Within MVS, CrF6Sr in #148 is found to have a net magnetic moment of 0.25 μB per atom.

Mn3Si (trimanganese silicide) in #194 was studied in PBEsol (remark: not the ground state), where its net magnetic moment equals 0.99 μB per atom.

AgEu2Mg in #38 was studied in r2SCAN (remark: doubtful: it relaxed to a cell whose proportions differ from the given one's by over 8%), where its net magnetic moment equals 3.82 μB per atom.

Within LDA (VWN), S2Se2SnV in #164 is found to have a net magnetic moment of 0.17 μB per atom.

Cd2CuTi2Zr in #139 (cell parameters taken from ZrTi2CuIn2) was studied in BEEF-vdW (remark: doubtful: the cell isn't fully relaxed), where its net magnetic moment equals 0.12 μB per atom.

B2 cobalt monosilicide (-1.5% isotropic strain within the (001) plane) was studied in LDA, where its net magnetic moment equals 0.13 μB per atom.

Ag2AlCo3 in #12 was studied in r2SCAN, where its net magnetic moment equals 0.89 μB per atom.

AlMgMn in #47 was studied in HSE06, where its net magnetic moment equals 1.15 μB per atom.